* C3H12BN (space group P21/c): r²SCAN+rVV10 shifted to the HSE06 gap refractive index at long wavelengths 1.53, electronic permittivity 2.35, refractive index at 589 nm 1.55, birefringence at long wavelengths 0.024, birefringence at 589 nm 0.025, Abbe number 64
* Mn3O4F2 (space group Cm): r²SCAN+U shifted to the HSE06 gap refractive index at long wavelengths 2.33, electronic permittivity 5.45, refractive index at 589 nm 2.69, birefringence at long wavelengths 0.200, birefringence at 589 nm 0.312, onset of direct absorption at 1 per μm 2.33 eV
* Cs2BiWO4(PO4) (space group Ibca): r²SCAN shifted to the HSE06 gap refractive index at long wavelengths 1.80, electronic permittivity 3.26, refractive index at 589 nm 1.83, birefringence at long wavelengths 0.036, birefringence at 589 nm 0.038, Abbe number 38
* trigonal ZnCo$_{2}$F$_{6}$ (space group No. 162): r²SCAN+U shifted to the HSE06 gap refractive index at long wavelengths 1.55, electronic permittivity 2.42, refractive index at 589 nm 1.57, birefringence at long wavelengths 0.036, birefringence at 589 nm 0.038, Abbe number 64
* orthorhombic C$_{4}$H$_{6}$CuO$_{5}$ (space group No. 31): r²SCAN+rVV10 shifted to the HSE06 gap refractive index at long wavelengths 1.63, electronic permittivity 2.66, refractive index at 589 nm 1.65, birefringence at long wavelengths 0.053, birefringence at 589 nm 0.059, Abbe number 49
* MnK2CsH6 (space group I4/mmm, #139): r²SCAN shifted to the HSE06 gap refractive index at long wavelengths 1.79, electronic permittivity 3.19, refractive index at 589 nm 1.85, birefringence at long wavelengths 0.040, birefringence at 589 nm 0.052, onset of direct absorption at 1 per μm 3.47 eV
* monoclinic LaGa$_{2}$Br$_{5}$ (space group No. 15): r²SCAN+rVV10 shifted to the HSE06 gap refractive index at long wavelengths 2.11, electronic permittivity 4.45, refractive index at 589 nm 2.22, birefringence at long wavelengths 0.068, birefringence at 589 nm 0.118, Abbe number 12
* CaAl2Si3O10 (space group Cc): r²SCAN shifted to the HSE06 gap refractive index at long wavelengths 1.52, electronic permittivity 2.30, refractive index at 589 nm 1.53, birefringence at long wavelengths 0.008, birefringence at 589 nm 0.008, Abbe number 74 [measured: CaAl2Si3O10 (dehydrated scolecite): refractive index = 1.541 (at 589 nm, middle principal value, scolecite after loss of all water)]
* monoclinic FeP$_{4}$ (iron tetraphosphide) (space group No. 14): r²SCAN shifted to the HSE06 gap refractive index at long wavelengths 3.71, electronic permittivity 13.8, refractive index at 589 nm 4.35, birefringence at long wavelengths 0.144, birefringence at 589 nm 0.406, onset of direct absorption at 1 per μm 1.87 eV
* trigonal CuCdZnF$_{6}$ (space group No. 163): r²SCAN shifted to the HSE06 gap refractive index at long wavelengths 1.50, electronic permittivity 2.25, refractive index at 589 nm 1.51, birefringence at long wavelengths 0.033, birefringence at 589 nm 0.034, Abbe number 79
* monoclinic SbP$_{5}$ (space group No. 8): r²SCAN+rVV10 shifted to the HSE06 gap refractive index at long wavelengths 3.46, electronic permittivity 12.0, refractive index at 589 nm 3.67, birefringence at long wavelengths 0.318, birefringence at 589 nm 0.945, onset of direct absorption at 1 per μm 1.35 eV
* monoclinic CsLiPuBr$_{5}$ (space group No. 15): r²SCAN+rVV10 shifted to the HSE06 gap refractive index at long wavelengths 1.68, electronic permittivity 2.83, refractive index at 589 nm 1.71, birefringence at long wavelengths 0.017, birefringence at 589 nm 0.016, Abbe number 37